Computed values

Calculations on a Br-on-Se substitution (site 3 of 4) in MoSSe in No. 156 (Br doping level: 8.33%) with PBE+D3(BJ) yield a computed gap between filled and empty levels of 0.000 eV.

Calculations on a C-on-N substitution (site 4 of 8) in Ge₃Si₃N₈ in No. 6 (1-in-16 replacement) with mBJ yield a computed gap between filled and empty levels of 2.756 eV.

With mBJ, we obtain for RuCuAl in No. 216 a computed gap between filled and empty levels of 0.047 eV.

Calculations on Sb substituting for Ge (next to 1 Ge and 3 Si) in Sn3SiGe4 in P3m1 (6.25% Sb) with PBE0 yield a computed gap between filled and empty levels of 0.000 eV.

With GGA-PBE, we obtain for a 2D slab of PbCdTe₂ a computed gap between filled and empty levels of 0.000 eV.

With HSE, we obtain for a N-on-O substitution in rutile TiO₂ (biaxial ε∥ = -1.2% on (001), doping level 1/16) a computed gap between filled and empty levels of 2.103 eV, a net spin moment of the cell of 1 μB and a largest spin moment on one atom of 0.550 μB.

With HSE, we obtain for a C-on-N substitution in rock-salt ScN in No. 225 (1-in-16 replacement) a computed gap between filled and empty levels of 0.000 eV.

Calculations on Sn substituting for As in Al4As3P in P-43m (16.7% Sn) with WC yield a computed gap between filled and empty levels of 0.000 eV.

With WC, we obtain for a P-on-Si substitution (site 5 of 6) in Ge₅Si₃ in No. 8 (P doping level: 8.33%) a computed gap between filled and empty levels of 0.000 eV.

With DFT-LDA, we obtain for MgGeN₂ in No. 160 a computed gap between filled and empty levels of 0.050 eV.

Calculations on NaSr₂O₆Cl in No. 225 with HSE06@PBE yield a computed gap between filled and empty levels of 3.176 eV.

Calculations on a neutral N vacancy (site 2 of 4) in Sc2InN3 in C2/m (24-atom cell) with GGA-PBEsol yield a computed gap between filled and empty levels of 0.000 eV.

With PBE0, we obtain for a neutral Al-on-As antisite in zinc-blende AlAs in F-43m (54-atom cell) a computed gap between filled and empty levels of 0.902 eV and a largest spin moment on one atom of 0.170 μB.

Calculations on Sn2Ge3Si3 in Pm with WC yield a computed gap between filled and empty levels of 0.049 eV.

Calculations on an In-on-Sn substitution (6-fold site) in Sn₂GeSeTe₂ in No. 156 (In doping level: 12.5%) with GGA-PBEsol yield a computed gap between filled and empty levels of 0.000 eV.

Calculations on In₂Ga₂AlSb₅ in No. 160 with r2SCAN+D3(BJ)-ATM yield a computed gap between filled and empty levels of 0.000 eV.